Calculated properties

HSE06 run on Mo3P [Pm-3n], on the lattice of V3P finished: calculated electronic band gap = 0.00 eV [experiment: unstrained Mo3P (I-42m): band gap = 0 eV (a metal, no gap)]
OFR2 run on Hf2Zr2CN3 [Pmm2], on the lattice of Hf2Ti2CN3 finished: density of electronic states g(E) within roughly 0.2 eV on either side of the Fermi level = 0.277 states/eV per atom